r2SCAN+rVV10 with HSE06 band edges run on PtTeS on SnSb2Te4 (remark: unreliable, as it has next to no gap) finished: conduction band discontinuity ΔE_c (positive if higher in the top layer) = -0.249 eV
r2SCAN+rVV10 run on I4/mcm CuAl2(110) on P21212 Pd7Se4(010) finished: separation work = 3.38 J m⁻², closest atomic contact across the interface = 2.38 Å, work function difference (film minus the substrate) = -0.118 eV
r2SCAN+rVV10 run on rhombohedral AgScO2(0001)/cubic ZrO2(111) finished: separation work = 0.876 J m⁻², closest atomic contact across the interface = 2.03 Å, potential step due to the interface dipole = 0.370 eV
r2SCAN+rVV10 run on P63/mmc Hf(0001) on Pm-3m LuMg(100) finished: separation work = 2.88 J m⁻², closest atomic contact across the interface = 2.98 Å, work function difference (film minus the substrate) = 1.49 eV
r2SCAN+rVV10 with HSE06 band edges run on film of TiO2(112) (I41/amd) on tetragonal AgAuF4(100) finished: valence band discontinuity ΔE_v (positive if higher in the film) = -0.0349 eV, conduction band discontinuity ΔE_c (positive if higher in the film) = 1.26 eV
r2SCAN+rVV10 run on cubic Ni(111)/trigonal Se(10-10) (remark: this method failed a lab check: work of separation) finished: separation work = 2.47 J m⁻²
r2SCAN+rVV10 run on tetragonal TiAl(001)/orthorhombic LaInO3(100) (remark: this method failed a lab check: work of separation) finished: separation work = 3.81 J m⁻²
r2SCAN+rVV10 run on Fm-3m Al(100) on Ia-3 Dy2O3(110) finished: closest atomic contact across the interface = 1.80 Å, potential step due to the interface dipole = 2.69 eV
r2SCAN+rVV10 run on rhombohedral NiS(02-21)/cubic LiAlSi(110) (remark: this method failed a lab check: work of separation) finished: separation work = 1.55 J m⁻²
r2SCAN+rVV10 run on cubic HoMg(100)/rhombohedral ZnSnO3(11-20) (remark: this method failed a lab check: work of separation) finished: separation work = 5.10 J m⁻²
r2SCAN+rVV10 with HSE06 band edges run on film of cubic InSb(110) on monoclinic Sc2Si2O7(010) finished: valence band discontinuity ΔE_v (positive if higher in the film) = 3.84 eV, conduction band discontinuity ΔE_c (positive if higher in the film) = -2.46 eV
r2SCAN+rVV10 run on 2L-ThTe3 finished: out-of-plane interlayer stiffness = 38.6 GPa/nm, shear stiffness K_s = 11.9 GPa/nm, spacing between the closest atomic planes of the two layers = 3.29 Å
r2SCAN+rVV10 run on cubic Al(111)/trigonal Co2AlSi2(0001) finished: separation work = 2.15 J m⁻², closest atomic contact across the interface = 2.40 Å, work function difference (film minus the substrate) = -0.946 eV
r2SCAN+rVV10 run on Mo(110)/Sr-terminated SrZrO3(101) interface finished: interfacial spacing d = 2.42 Å
r2SCAN+rVV10 run on cubic Cu3NbSe4(110)/rhombohedral CaSnO3(10-14) finished: separation work = 1.05 J m⁻², closest atomic contact across the interface = 1.90 Å, potential step due to the interface dipole = -0.141 eV
r2SCAN+rVV10 run on W(110) on ZrC(001) (rock salt structure) finished: ideal work of separation (W_sep) = 3.67 J m⁻², adhesion work (no more than twice the surface energy of the metal) = 3.67 J m⁻², contact angle θ = 93.5 deg, interfacial spacing d = 1.63 Å
HSE06 + spin-orbit coupling run on Al0.0625Ga0.9375N/GaN on AlN(0001) finished: conduction band discontinuity ΔE_c (positive if higher in the second layer) = -0.0721 eV, calculated band gap of the first layer = 3.45 eV, calculated band gap of the second layer = 3.32 eV
r2SCAN+rVV10 with HSE06 band edges run on film of orthorhombic Pb2OClF(010) on cubic GaAs(100) finished: valence band discontinuity ΔE_v (positive if higher in the film) = -1.68 eV, conduction band discontinuity ΔE_c (positive if higher in the film) = 0.346 eV
evGW0 run on BeSnAsP (Cc) finished: calculated E_gap = 1.64 eV
r2SCAN+rVV10 run on Pnma Co2Si(001) on I4/mmm In(101) finished: separation work = 2.37 J m⁻², closest atomic contact across the interface = 2.50 Å, work function difference (film minus the substrate) = 0.821 eV
r2SCAN+rVV10 run on cubic Na(110)/hexagonal Ru2B3(10-10) finished: separation work = 1.69 J m⁻², closest atomic contact across the interface = 2.75 Å, work function difference (film minus the substrate) = -2.13 eV
r2SCAN+rVV10 with HSE06 band edges run on film of cubic CsPbBr3(100) on tetragonal SrTiN2(001) finished: valence band discontinuity ΔE_v (positive if higher in the film) = 0.526 eV, conduction band discontinuity ΔE_c (positive if higher in the film) = -0.368 eV
r2SCAN with hybrid band edges run on film of Pr0.6Al0.4O1.5 on GaN (remark: a learned potential made the glass; 4f levels left out) finished: hole injection barrier = 0.639 eV
r2SCAN+rVV10 with HSE06 band edges run on hexagonal Pd2Si(10-10) contact to hexagonal GdInO3(11-20), fit 2 (remark: this method failed a lab check: a barrier's change between two metals on one substrate; 4f levels left out) finished: Schottky barrier to the conduction band = 0.207 eV, Schottky barrier to the valence band = 3.33 eV
r2SCAN+rVV10 run on monoclinic ZrO2(110)/monoclinic LuNbO4(010) finished: separation work = 1.38 J m⁻², closest atomic contact across the interface = 2.13 Å, potential step due to the interface dipole = -0.805 eV
r2SCAN+rVV10 with HSE06 band edges run on film of tetragonal BaTiO3(100) on tetragonal Rb2HgO2(001) finished: valence band discontinuity ΔE_v (positive if higher in the film) = 0.944 eV, conduction band discontinuity ΔE_c (positive if higher in the film) = 0.836 eV
r2SCAN+rVV10 run on cubic Ta(110)/cubic ZnGa2O4(110) (remark: this method failed a lab check: work of separation) finished: separation work = 2.99 J m⁻²
r2SCAN+rVV10 with HSE06 band edges run on cubic Rh(100) contact to rhombohedral MgCN2(01-12) (remark: this method failed a lab check: a barrier's change between two metals on one substrate) finished: Schottky barrier to the conduction band = 2.55 eV, Schottky barrier to the valence band = 2.48 eV
r2SCAN+rVV10 run on tetragonal In(101)/cubic V(110), fit 3 finished: separation work = 2.55 J m⁻², closest atomic contact across the interface = 2.72 Å, work function difference (film minus the substrate) = -1.08 eV
r2SCAN+rVV10 run on monoclinic Cu6Sn5(100)/cubic PbS(110) (remark: this method failed a lab check: work of separation) finished: separation work = 0.915 J m⁻²
r2SCAN+rVV10 with HSE06 band edges run on hexagonal Hf3Al3C5(0001) contact to trigonal AgScSe2(10-10) (remark: this method failed a lab check: a barrier's change between two metals on one substrate) finished: Schottky barrier to the conduction band = 0.504 eV, Schottky barrier to the valence band = 0.847 eV
r2SCAN+rVV10 run on hexagonal GaN(11-20)/tetragonal Cu2ZnSnS4(001), fit 3 finished: separation work = 1.55 J m⁻², closest atomic contact across the interface = 1.93 Å, potential step due to the interface dipole = 1.16 eV